Simulation summary

When Al2Au (space group No. 225) (off-stoichiometric, +0.2 at.% Au) is calculated with RPBE + transition-state theory with r²SCAN vibrations (remark: the same calculation in r2SCAN missed its lab check on diffusion in compounds; a lower path may exist), the activation energy for net-transport (not tracer) diffusion of Au at 300 °C is 1.59 eV, the log₁₀ of the Au diffusivity for net mass transport (not the tracer diffusivity) in cm²/s at 100 °C is -25.0, the log₁₀ of the Au diffusivity for net mass transport (not the tracer diffusivity) in cm²/s at 300 °C is -17.6 and the log₁₀ of the Au diffusivity for net mass transport (not the tracer diffusivity) in cm²/s at 400 °C is -15.5.
We ran B2GP-PLYP-D3(BJ)//ωB97X-D3(BJ) on the gas-phase dissociative ionization e⁻ + SiH(OMe)2 → Si(OMe)2⁺ + H + 2 e⁻ (remark: not checked against measurements) and found that its 0 K thermochemical limit for the reaction is 10.12 eV.